First-principles data

Task: estimate the r²SCAN result for Ag5InSn [P4/mmm].
Answer: reflectance (450 nm) 63 %, reflectance (550 nm) 67 %, reflectance (633 nm) 74 % and reflectance (650 nm) 75 %

Q: What does r²SCAN+U give for Sr3Mn2ScO9 [P-3m1]?
A: The reflectance (450 nm) is 22 %, the reflectance (550 nm) is 22 %, the reflectance (633 nm) is 17 % and the reflectance (650 nm) is 16 %.

Q: What does r²SCAN+rVV10 give for Y6WTe2 [P-62m]?
A: The reflectance (450 nm) is 41 %, the reflectance (550 nm) is 53 %, the reflectance (633 nm) is 58 % and the reflectance (650 nm) is 59 %.

Task: estimate the r²SCAN result for Mg3MoPd12 [P4/mmm].
Answer: reflectance (450 nm) 61 %, reflectance (550 nm) 59 %, reflectance (633 nm) 64 % and reflectance (650 nm) 65 %